crystal & symmetry & case & method & remark & result & measured \\
\hline
Si(100)-(2×1), with one H on each dimer atom & - & (2,4-dimethylpentadienyl)(ethylcyclopentadienyl)ruthenium adsorbed, 1.18 nm² cell, gas at 10 Pa & transition-state theory on HSE06-D3(BJ)//r²SCAN+rVV10 & not checked against measurements; crowded by its periodic images & log10 of the equilibrium fractional coverage by the intact molecule at 250 °C, ignoring reactions -7.1 & - \\
fluorinated bixbyite In2O3(111) with 10.1 F/nm² & - & etch step *InF4 + *O + HF(g) + HF(g) → *InF4-F + *O-H + HF(g) (HF splitting its H-F bond over InF4 and O, with a second HF as the proton's relay), 1.78 nm² cell & ωB97M-V//r²SCAN+rVV10 & not checked against measurements; a barrierless path may exist; a higher saddle may lie on the way; the saddle covers only a later part of the step; the saddle covers only part of the step; the saddle may be that of another motion; the surface has many forms, and lower ones may exist & activation energy of the reverse reaction, measured from the adsorbed products 0.26 eV & - \\
OH-terminated α-cristobalite SiO2(101) bearing 4.9 single Si–OH groups per square nanometer & - & N atom (in C4H14HfN3; bonded to 2 H and Hf; accepting an H bond from O) of the adsorbed product of the step O-Hf(C5H5)(NMe2)2* + NH3 → O-Hf(NH2)(NMe2)2* + CpH (earlier: HfCp(NMe2)3 binds at O-H and loses NMe2 as HNMe2), coverage 0.61 per nm² & HSE06 ΔSCF on r²SCAN+rVV10 geometries & not checked against measurements; the product may have lower forms & shift in N 1s core ionisation energy relative to nitrogen attached to 3 H in NH3 gas -2.06 eV & - \\
clean a-InGaZnO4 slab & - & reacted GaMe3 (split into C2H6Ga (on O) and CH3 (on Ga)), coverage 0.86 per nm² & r²SCAN on r²SCAN+rVV10 geometries & one small patch, and a learned potential made the glass; other products may be lower & adsorbate-induced VL shift vs. the surface before adsorption -0.68 eV & - \\
bare Mo(110) surface & - & p-toluidine adsorbed, 1.12 nm² cell & r²SCAN+rVV10 & - & molecular E_ads, negative for exothermic adsorption -3.55 eV & - \\
gaseous C17H45GeN3Si4 (SMILES CC(C)(C)C1=[N+]([Si](C)(C)C)[Ge-]([N]([Si](C)(C)C)[Si](C)(C)C)[N]1[Si](C)(C)C) & - & from the crystal with space group P21/c, 4 formula units per primitive cell & rev-vdW-DF2 & - & total dipole moment 3.15 D; mean Ge–N bond distance 2.028 Å; mean Si–N bond distance 1.755 Å; mean Si–C bond distance 1.885 Å & - \\
4H-SiC & #186 & substitutional antimony on the silicon site, 4H polytype, hexagonal (h) Si site, charge +1, no free-carrier scattering, 1e20 defects/cm³ & HSE06 (partly with r²SCAN force constants) + T-matrix and Boltzmann transport & the same calculation in r2SCAN missed its lab check on dopants that give free carriers; the defect's scattering is probably a little low; from a small supercell, whose images affect the defect strongly & mean phonon relaxation rate due to defect scattering at 2 THz 1.1 ns⁻¹; mean phonon relaxation rate due to defect scattering at 3 THz 9.9 ns⁻¹; mean phonon relaxation rate due to defect scattering at 4 THz 92 ns⁻¹; mean phonon relaxation rate due to defect scattering at 6 THz 240 ns⁻¹; mean phonon relaxation rate due to defect scattering at 8 THz 75 ns⁻¹; mean phonon relaxation rate due to defect scattering at 12 THz 66 ns⁻¹ & - \\
Al on Ta's site in amorphous Ta50C25N25 & - & mean over sites & r2SCAN meta-GGA & not checked against measurements; a learned potential made the glass; only 2 sites gave a value; sites were chosen for an easy hop of the host's atom & energy gained on bringing a Ta vacancy from far away to a neighbouring site 0.36 eV & - \\
non-crystalline Al2O3 with 7.2 surface OH groups per square nanometer & - & reaction O-H* + Hf(NMe2)4 → O-Hf(NMe2)3* + HNMe2 (Hf(NMe2)4 = tetrakis(dimethylamido)hafnium) at a full inhibitor layer of (dimethylamino)trimethylsilane (bound by SiMe3(NMe2) + H* → SiC3H9* + C2H7N; 2.7 per nm²), 1.11 nm² cell & rev-vdW-DF2//r²SCAN+rVV10 & not checked against measurements; one patch of a glass that a learned potential made; the slab has a lower form & ΔE‡ relative to the separated reactants 1.35 eV; surface reaction barrier starting from the adsorbed state 2.04 eV; reaction energy from the separated reactants to the adsorbed products 0.92 eV; ΔE, separated reactants → separated products 0.92 eV & - \\
m-HfO2 & - & molybdenum in an interstitial position, net spin 1 μB at charge -1 and 0 μB at charge -2 & DD-r²SCAN & the host also self-traps holes; such values missed their lab check & vertical photoluminescence energy for hole capture at charge -2 4.94 eV & - \\
gas-phase dissociative ionization e⁻ + TeH(iPr) → Te(iPr) + H⁺ + 2 e⁻ & - & - & r²SCAN-D4//ωB97X-D3(BJ) & not checked against measurements; a structure keeps a stray imaginary mode & thermochemical reaction threshold ΔE(0 K) 16.28 eV & - \\
cyclo[C(CH2CH3)(SiI)CHCHCHCH]* decomposition to adsorbed ethylcyclopentadienyl and SiI* over Si-terminated NiSi2(111) & - & - & harmonic transition-state theory on RPBE//rev-vdW-DF2 & - & log10(k_f/s⁻¹) at 200 °C 8.5; log10(k_f/s⁻¹) at 300 °C 9.5; log10(k_f/s⁻¹) at 400 °C 10.1; log10 of the reverse rate constant in s⁻¹ at 300 °C, per site at unit coverages 6.3 & - \\
hexagonal La2O3 & #164 & substitutional titanium on the lanthanum site, in its lowest form at each charge & HSE06 hybrid DFT & not checked against measurements & ΔV_rel (q = +1, E_F = E_V) -0.1 Å³; charge-state +1 relaxation volume, Fermi level pinned to the conduction band edge 0.8 Å³; biaxial strain coefficient of the formation energy ((001) plane, tensile strain positive) in charge state +1, Fermi energy at the valence-band maximum 170 meV/%; strain derivative of the defect formation energy under uniaxial tension along [100], charge state +1, Fermi level at the VBM 29 meV/% & - \\
F transfer from adsorbed Al(N(CH3)2)2F to the Al-terminated Al3Ta(110) surface to leave adsorbed Al(N(CH3)2)2 & - & - & optB88-vdW//rev-vdW-DF2 & the same calculation in rev-vdW-DF2 missed its lab check; the top lies below the separated reactants or products & barrier height from the adsorbed reactant to the transition state 0.80 eV; transition-state energy referenced to the vapor-phase reactant -2.31 eV & - \\
Pb & #225 & (001) top surface, current in that plane and perpendicular to [110], single crystal with fully diffuse surfaces & r²SCAN + a Boltzmann size-effect model & not checked against measurements; the phonons aren't converged; the lattice has imaginary phonons at 295 K in one or more functionals & line resistivity at 295 K (5 nm CD, aspect ratio 1) 34.8 μΩ·cm; line resistivity at 295 K (10 nm CD, aspect ratio 1) 25.8 μΩ·cm; line resistivity at 295 K (20 nm CD, aspect ratio 1) 21.5 μΩ·cm & - \\
W & #229 & Al solute substituting for W at the screw dislocation with Burgers vector 1/2⟨111⟩, Burgers vector 1/2⟨111⟩, line along ⟨111⟩, one defect per 8.2 Å of line & DFT (PBEsol) & - & nearest-neighbor distance of Al at the dislocation core 2.66 Å; Löwdin charge on Al at the dislocation core -0.59 e; distance r from the core center, most stable site 1.5 Å; excess Voronoi volume of its most stable site in the clean dislocation core 3.4 % & - \\
the aqueous oxidation of the Si-Si bond of SiH(GeH3)(SiH3)-SiH3 (a cluster model of SiGe) by HO2⁻ & - & 3 further explicit waters, etchant at 1 mol/L, an alternative to the lowest path found, multistep oxidation & ωB97M-V/SMD//B3LYP-D4 & this method missed its lab check & activation free energy at 25 °C (largest rise from the reactants or any earlier minimum) 60.9 kJ mol⁻¹ & - \\
the reaction SiF2I* → SiF2* + I* on Si/Ti-terminated C54-TiSi2(131) (axes a < b < c) & - & - & harmonic transition-state theory on optB88-vdW//rev-vdW-DF2 & the same calculation in rev-vdW-DF2 missed its lab check on barriers & log10(k_f/s⁻¹) at 200 °C 12.4; log10(k_f/s⁻¹) at 300 °C 12.4; log10(k_f/s⁻¹) at 400 °C 12.5; log10 of the reverse rate constant in s⁻¹ at 300 °C, per site at unit coverages 8.6 & - \\
borophosphosilicate glass with three B and two P to 14 Si (modelled as Si28B6P4O75) & - & one NH3 molecule, at one cell's bottleneck, in a ring of 8 Si, 3 B, 1 P and 12 O atoms, centred 2.08 Å from the nearest atom of the undisturbed glass, closest contact H to O 1.91 Å, at the transition state & r²SCAN+rVV10 & the glass is a bond-switching model; a lower path may be missing & atoms-in-molecules (AIM) net molecular charge 0.04 e; longest molecular bond length 1.024 Å; maximum displacement d_max of any glass atom 0.64 Å; glass strain energy 1.23 eV & - \\
amorphous mixed oxide of indium, gallium and zinc in the atomic proportions 4:1:1 & - & O atom (bonded to 3 In and 1 Ga at 2.06 to 2.38 Å), defect-free, quenched sample 1 & LAK on r²SCAN geometries & such values missed their lab check; a learned potential made the glass & NQCC C_Q for ¹⁷O 1.81 MHz & - \\
gas-phase dissociation RhCp(CO)(OH2) → RhCp(OH2) + CO & - & - & PBE0-D3(BJ)//ωB97X-D3(BJ) & not checked against measurements & bond dissociation energy (BDE) at 0 K 2.21 eV & - \\
wurtzite GaN & P63mc & Si on N's site, net spin 1 μB at charge +2 and 2 μB at charge +1, in a metastable form at charge +2 & r2SCAN meta-GGA & one charge is never the lowest (negative U); the same atoms are lower as another defect; this method missed its lab check & E(2+/+) - E_VBM 0.05 eV; E_CBM - E(2+/+) 2.32 eV & GaN (P63mc): defect level below the conduction band 29 meV (for Si, donor, from zero-field 1s-2p transition energy taken as 3/4 of binding energy, magneto-optical 1s-2p+ absorption) \\
one iron atom on an unsupported 1T-SnS2 monolayer with two sulfur vacancies, one on each side, at the closest possible distance & - & - & rev-vdW-DF2 on r²SCAN+rVV10 geometries & the same calculation in r2SCAN+rVV10 missed its lab check & transition-state energy for penetration relative to the free atom -2.70 eV; transition-state energy for passing through the sheet, relative to an adatom on the pristine sheet 1.18 eV & - \\
the reaction Zn(Me-amd)* → Zn* + Me-amd* on Ru(0001) & - & Me-amd: N,N'-dimethylacetamidinate & rev-vdW-DF2 & - & d(Zn–N) at the transition state for the bond being cleaved 2.39 Å; absolute value of the transition-state imaginary frequency, frozen slab 30 1/cm; q_ads(TS), net Bader charge -0.14 e; ZPE correction to E_a,fwd -0.01 eV & - \\
H atom transfer from adsorbed CH3NH to the Al-terminated Al3Ti(110) surface, leaving CH3N* & - & - & rev-vdW-DF2 & - & d(N–H) at the transition state for the bond being cleaved 1.42 Å; absolute value of the transition-state imaginary frequency, frozen slab 1235 1/cm; q_ads(TS), net Bader charge -1.48 e; ZPE correction to E_a,fwd -0.20 eV & - \\
diamond-cubic Ge & Fd-3m & Y on Ge's site, at the measured lattice, charge -1, atom: Ge with 3 Ge at 2.44 to 2.46 Å and 1 Y at 2.81 Å, 2.8 Å from the defect & PBEsol ΔSCF on r²SCAN geometries & such values missed their lab check; one k-point can split like atoms by about 0.3 eV & E_B(Ge 2p) − E_B(Ge 2p, perfect crystal) -0.70 eV & - \\
splitting of surface-bound CuO into adsorbed copper and oxygen atoms on Cu(111) & - & - & RPBE//rev-vdW-DF2 & the saddle has no imaginary mode on a rigid slab & barrier height from the adsorbed reactant to the transition state 0.07 eV & - \\
Ni1 Si1 & #62 & freestanding (001) thin film (t = 0.84 nm), 12 atomic layers, both faces Si-terminated and cut 0.59 Å above the next Ni layer, with 5.9 N atoms/nm² adsorbed in an ordered layer on the top face & RPBE on rescaled r²SCAN geometries & this method missed its lab check on elements' work functions & work function Φ averaged over both faces 4.64 eV & - \\
fluorite CaF2 & - & nitrogen in an interstitial position & r²SCAN with HSE06 band edges & a lower state may be missing; the carriers may be the host's own; a charge may not be stable; the host's gap may be too narrow & E(2+/+) - E_VBM 1.70 eV; E_CBM - E(2+/+) 7.74 eV & - \\
NH2⁻ + V(NH2)2 fragmentation channel in DEA to gaseous V(NH2)3 & - & - & ωB97M-V//ωB97X-D3(BJ) & not checked against measurements & thermochemical reaction threshold ΔE(0 K) 2.73 eV & - \\
gaseous RuH2Cl2 & - & name: dichlorodihydridoruthenium & ωB97M-V//ωB97X-D3(BJ) & - & Ru 4d character of the vertically ionized orbital 98 %; r_rms of the orbital vacated on vertical ionisation 1.0 Å & - \\
second transition state in the aqueous oxidation of the Si-Si bond of SiH2(OH)-Si(SiH3)3 (a cluster model of silicon) by HO2⁻ & - & 3 further explicit waters, etchant at 1 mol/L, multistep oxidation; at this point: Si-O forms, Si-Si breaks and O-O breaks & B3LYP-D4/C-PCM & - & r(Si–Si_leaving) 2.573 Å; imaginary frequency magnitude 239 1/cm & - \\